DFT results

crystal & symmetry & system & method & remark & result \\
\hline
isolated slab with 6 metal-atom layers built from bulk ferroelectric Pca21 Hf0.5Zr0.5O2 in the (001) orientation & - & adsorbate-free, polar axis c, Hf and Zr ordered in alternate layers, +/− faces defined by the as-cleaved polarization & r2SCAN+rVV10 & not checked against measurements; the film left that phase as it relaxed, and what it became depends on the search & average bond length of 4-fold coordinated O at the positive polar surface 2.24 angstrom; ⟨q_Bader⟩ of O_4c at the positive polar surface -1.37 e \\
monoclinic HfO2 & - & F at an interstitial site, in the q = -1 charge state & HSE06 hybrid DFT & - & 5th shortest F–O interatomic distance 2.45 angstrom; F–O stretching force constant for the 5th nearest O atom 3.9 eV/Å² \\
a-In2O3 & - & O atom (bonded to 3 In; 3.51 Å from the defect) at an O vacancy (charge 0; the missing O was bonded to 4 In; nearest metals In at 1.7 Å, In at 2.2 Å, In at 2.3 Å, In at 2.6 Å and In at 3.8 Å) & LAK on r2SCAN geometries & such values missed their lab check; a learned potential made the glass; it may ionize in a larger cell; includes a lasting rearrangement of the glass & oxygen-17 quadrupolar coupling C_Q 2.62 MHz \\
clean Si(100) (p(2×2), buckled dimers) & - & one impact of a neutral 35 eV Ar atom, impact along the surface normal, aimed at 0.1 Å from the centre of the broadest gap between the top-lying atoms, b = 2.00 Å relative to Si 1.4 Å below the top and b = 0.10 Å relative to Si 2.7 Å below the top, slab at 0 K, at the peak of the force on the projectile & r2SCAN molecular dynamics & one trajectory, not a mean & force experienced by the projectile 44.8 eV/Å; rNN(projectile–Si) 1.48 angstrom; E_kin of the projectile 9.84 eV \\
α-Al2O3 & R-3c & interstitial Fe, net spin 1 μB at charge -1 and 2 μB at charge -2 & HISS & one charge is never the lowest (negative U); the spin is unsure; a lower electronic state was found; such values missed their lab check & Franck–Condon shift dFC in charge state -1, from the geometry of charge state -2 1.76 eV \\
AlP (110) & F-43m & bulk cleaved between layers separated by 1.94 Å, 19.4 Å slab with Al and P in each terminating layer, 1×1 in-plane cell, outermost P after relaxation & r2SCAN meta-GGA & - & outward displacement from the ideal bulk position 0.17 angstrom; in-plane shift Δr∥ from the bulk lattice site 0.12 angstrom; net Bader charge -1.98 e; minimum P-Al distance 2.311 angstrom \\
SiH3I(ads) → SiH2I(ads) + H(ads) on NiSi(010) (Ni/Si termination, b < a < c) & - & - & r2SCAN+rVV10//rev-vdW-DF2 & not checked against measurements & energy of reaction with all species adsorbed separately -0.58 eV \\
Ga-Zn-O in the amorphous phase (Ga:Zn at. ratio 5:1) & - & Ga atom (neighbours O at 1.82, 1.84 and 1.90 Å; H at 1.80 Å; nearest metal Ga at 2.70 Å; 1.58 Å from the defect) at an O vacancy holding one H (charge 0; as H on metal; the missing O was bonded to 3 Ga and 1 Zn; nearest metals Ga at 1.6 Å, Ga at 1.9 Å, Ga at 2.0 Å, Zn at 2.6 Å and Ga at 3.5 Å) & LAK on r2SCAN geometries & a learned potential made the glass; this form is never the stable one in HSE06 & s-channel spin population in the atom's projector augmented-wave sphere 0.021 electrons; np↑ − np↓ within the atomic PAW sphere 0.041 electrons; d-orbital spin population in the atom's PAW sphere 0.019 electrons \\
the reactant complex of the gas-phase protolysis Zr(CH3O)Cl3 + CH3OH → Zr(CH3O)2Cl2 + HCl & - & singlet & ωB97X-D3(BJ) & - & molar entropy at 298 K and 1 bar referenced to the isolated reactants -150.3 J/(mol K); Hirshfeld charge of the first reactant fragment -0.22 e \\
slab of hexagonal wurtzite Al0.67Sc0.33N(0001) in contact on both sides with the (0001) surface of short-circuited ruthenium electrodes & - & 8 cation planes thick, ordered alloy with zigzag chains of the rarer cation, hcp Ru strained to fit the film, abrupt single-domain model, polarized from bottom to top, with one N moved from the film's outermost layer into the electrode at the top interface, one per 83 Å², neutral cell, planes counted from the interface that the polarization points away from & r2SCAN+rVV10 & not checked against measurements & layer-resolved density of states at EF for cation layer 1 0.028 per eV per cation; layer-resolved density of states at EF for cation layer 2 0.0030 per eV per cation; layer-resolved density of states at EF for cation layer 3 0.00039 per eV per cation; layer-resolved density of states at EF for cation layer 4 7.5e-05 per eV per cation; layer-resolved density of states at EF for cation layer 5 0.00021 per eV per cation; layer-resolved density of states at EF for cation layer 6 0.00099 per eV per cation \\
bare Rh(111) slab & - & surface Rh atom (bonded to 9 Rh, and to O of the adsorbate; level with the adsorbate-free surface's top heavy atom; one of 3 alike) beside the adsorbed product of the step Cu(acac)2 → Cu(acac)* + acac*, adsorbate coverage of 1.01 per nm² & RPBE ΔSCF on r2SCAN+rVV10 geometries & its lab check passed, but had no case like this; the product may have lower forms & BE(Rh 3d5/2) relative to the Fermi edge with single-line experimental calibration 307.03 eV; rhodium 3d5/2 core-electron binding energy shift (ΔCEBE) from the same level in the substrate -0.19 eV \\
Y-doped ZnO (P63mc, 1.39% of Zn sites substituted, 5.9×10²⁰ cm⁻³) & - & periodically doped with neutral impurities, r2SCAN cell parameters from before doping, excluding SOC & r2SCAN meta-GGA & not checked against measurements & rigid-band EF − E_CBM of the pure host at equal electron concentration 0.869 eV; DOS at the Fermi level in the rigid-band approximation (undoped host, same electron density) 1.4e+21 per eV per cm³ \\
bare monoclinic ZrO2(001) & - & ordered monolayer of the alcohol C10H5F17O (R-OH → RO* + H*, R = 1H,1H,2H,2H-perfluorodecyl, H* on a surface anion), 2.48 molecules per nm², 2 per cell & rev-vdW-DF2 & this kind of calculation missed its lab check; such tilts were far too large & mean tilt angle θ of the tails relative to the surface normal 52 ° \\
gas-phase reaction HfCp2Cl2 + Si(NH2)4 → Hf(NH2)CpCl2 + Si(NH2)3(cyclo[CHCHCHCHCH]) & - & second reactant: a molecular model of an amino group; surface modeled: silicon nitride & transition-state theory with Eckart tunneling on PBE0-D3(BJ)//ωB97X-D3(BJ) & not checked against measurements; another of the model's groups binds in the highest saddle, which may lie too low & log10 of the bimolecular rate constant in cm³/(molecule·s) at 100 °C (high-pressure limit) -31.8; log10 of the bimolecular rate constant in cm³/(molecule·s) at 200 °C (high-pressure limit) -28.7; log10 of the bimolecular rate constant in cm³/(molecule·s) at 300 °C (high-pressure limit) -26.7; log10 of the bimolecular rate constant in cm³/(molecule·s) at 400 °C (high-pressure limit) -25.2 \\
reaction Al(Me-amd)Cl* → Al(Me-amd)* + Cl* on Al/Cu-terminated η2-CuAl(001) (axes b < c < a) & - & Me-amd: N,N'-dimethylacetamidinate & rev-vdW-DF2 & this method missed its lab check & activation energy (Ea) relative to the adsorbed reactant state 1.22 eV \\
an adatom of Cs on free-standing monolayer h-BN & - & - & HSE06 hybrid DFT & the electrons may not be bound; lacks dispersion, which matters here; not checked against measurements & binding energy of the free neutral atom to the sheet (positive if bound) 0.01 eV \\
amorphous Ta2O5 with a surface OH density of 4.7 nm⁻² & - & band of the bend of OH bonded to Ta (the 3rd highest in wavenumber of 3 such; one mode per cell), supercell cross-section 1.3 nm² & rev-vdW-DF2 & such values missed their lab check in r2SCAN+rVV10; one small patch, and a learned potential made the glass; less sure, as it couples to atoms that were held & harmonic wavenumber 511 1/cm \\
AlSb & F-43m & Ag at an interstitial site & r2SCAN+rVV10 & the guest may have taken a host atom's site; this charge state isn't settled & net atomic charge of Ag from Bader analysis, defect charge state -1 -0.37 e \\
gas-phase ligand exchange between Ti(CH3)Cl3 and BCl3 to form TiCl4 and BCl2CH3 & - & - & r2SCAN-D4//ωB97X-D3(BJ) & not checked against measurements & reaction enthalpy ΔHr (298 K) -103.1 kJ/mol \\
an O vacancy in amorphous In-Si oxide (In:Si = 5:1) & - & mean over sites, Fermi level at the conduction band minimum, against ½O2 & HSE06 hybrid DFT & a learned potential made the glass; not checked against measurements; some of its traps are shallow in r2SCAN, and may ionise in a larger cell & formation energy in charge state 0 3.76 eV \\
the gas-phase oxidative addition IrCl3 + H2O → IrH(OH)Cl3 & - & - & PW6B95-D3(BJ)//ωB97X-D3(BJ) & the same calculation in ωB97M-V missed its lab check on activation energies; strong spin-orbit coupling is left out & activation enthalpy ΔH‡ at 298 K for the triplet pathway from isolated reactants 57.0 kJ/mol \\
bond-breaking step CH3N(CH2)CH2* → CH3NCH2* + CH2* on the Al/Cu-terminated (101) slab of θ-CuAl2 & - & - & optB88-vdW//rev-vdW-DF2 & not checked against measurements & energy of reaction with all species adsorbed separately -0.35 eV \\
zinc-blende AlAs & - & vacancy–O defect pair (v_Al–O_As), charge 0, C3v symmetry, local vibrational mode: the highest of 5, 2-fold degenerate & HSE06 at r2SCAN's lattice & the ground state's spin is unsure & vibrational wavenumber in the harmonic approximation using a cell with 64 sites and a single k point 480 1/cm \\
InP:Mn (F-43m, N_Mn = 6.1×10²⁰ cm⁻³, 3.12% of In sites) & - & neutral dopants repeated periodically, r2SCAN-rVV10 lattice constants of the undoped host, site symmetry -43m, SOC neglected & TASK on r2SCAN geometries & not checked against measurements; one dopant per cell can't show mixed charge states & number of mobile holes per impurity atom 1 \\
AlF3/α-AlF3(01-12) with one AlF3 unit added & - & reaction Al(OiPr)* + 2 F* → AlF2(OiPr)(g) at the added Al atom (originally bonded to 5 F), 1.92 nm^2 surface supercell & r2SCAN+rVV10 & not checked against measurements & E_des of the etch product 4.13 eV \\
the reactant complex of the gas-phase oxidative addition CuCl + HBr → CuHBrCl & - & singlet & ωB97X-D3(BJ) & - & Br–H separation for the bond that undergoes scission in the reaction 1.43 angstrom; Mayer bond order of the reaction's scissile Br–H bond 0.95; Cu-Br bond distance (bond that forms during the reaction) 2.34 angstrom; Cu-Br MBO (bond formed on reaction) 0.52; Cu-H bond distance (bond that forms during the reaction) 2.88 angstrom; Cu-H MBO (bond formed on reaction) 0.00 \\
surface reaction IrF6_ads → IrF5_ads + F_ads on Ir(111) with 15.5 × 10¹⁴ cm⁻² of preadsorbed Zn & - & cell cross-section 1.03 nm^2 & rev-vdW-DF2 & this method missed its lab check on clean surfaces' barriers & activation energy (Ea) relative to the adsorbed reactant state 0.19 eV; transition-state energy referenced to the vapour-phase reactant -3.42 eV \\
the aqueous cleavage of the Ge-Si bond of GeH(OH)2-SiH3 (a cluster model of SiGe) by F⁻ with NH4⁺ & - & 3 further explicit waters, etchant at 1 mol/L, its parts already together, associative path & ωB97M-V/SMD//B3LYP-D4 & this method missed its lab check & Gibbs free energy of the reactant complex relative to the separated reactants at 25 °C 18.2 kJ/mol; relative Gibbs energy of TS1 (Ge-F formation, 25 °C, separated reactants taken as zero) 41.4 kJ/mol; free energy of intermediate 1 (adduct) at 25 °C with respect to the separated reactants 27.9 kJ/mol; G(TS2) − G(separated reactants) for the Ge–Si bond-breaking step at 25 °C 137.4 kJ/mol; Gibbs free energy of the second intermediate (bond cleaved, new group on the central atom) relative to the separated reactants at 25 °C 123.4 kJ/mol; Gibbs energy ΔG of transition state 3 (hydrogen transfer step) with respect to infinitely separated reactants at 25 °C 129.4 kJ/mol \\
4H-SiC & P63mc & Al on Si's site next to interstitial F, 4H polytype, charge -1, spin 1/2, on the hexagonal site of Si, about C1 symmetry, nucleus: C with 4 Si at 1.87 to 1.89 Å, 2.81 Å from the atom with the most spin & HSE06 hybrid DFT & this charge is never the stable one & ¹³C Fermi contact term a 24.2 MHz; axial component b of the carbon-13 hyperfine tensor (A∥ = a + 2b) 6.11 MHz; N↑ − N↓ in the atom's Voronoi cell 0.057 electrons; net s-electron spin within the atom's projector augmented-wave sphere 0.004 electrons; Np↑ − Np↓ in the atom's PAW sphere 0.032 electrons \\
OH on Cl-functionalized α-cristobalite SiO2(101) (4.9 Cl per nm²) & - & 0.61 intact molecules per nm² & HSE06-D3//r2SCAN+rVV10 & not checked against measurements; at best metastable, as a reacted form is lower in r2SCAN+rVV10 & adsorption energy (negative if bound) -0.21 eV \\
[Ru(C3H4N2)(H2O)5]²⁺(aq) + C3H4N2(aq) ⇌ [Ru(C3H4N2)2(H2O)4]²⁺(aq) + H2O & - & ligand, in any protonation state: imidazole & PBE0-D3(BJ)/SMD//B3LYP-D4 with no outer waters & the same calculation in ωB97M-V/SMD missed its lab check; the method's mean absolute error on like measurements is 10.0 log units & log stability constant (log₁₀ K) at 25 °C 10.2 \\
bare Pt(111) & - & ordered monolayer of the carboxylic acid C12H25NO2 (R-COOH → RCOO* + ½ H2, R = 11-aminoundecyl), 4.28 molecules per nm², 2 per cell & optB88-vdW on rev-vdW-DF2 geometries & not checked against measurements & grafting energy per molecule from the vapour onto the ungrafted surface (favourable when negative) -1.63 eV \\